[HISS] an O vacancy near the interface of amorphous Al2O3 on ZnO(11-20), 0.5 Å into the amorphous Al2O3 from interface 1 (remark: one site in one model; one charge is only metastable; a lower structure may be missing; the same calculation in HSE06 missed its lab check): +2/0 CTL relative to the ZnO VBM = 4.14 eV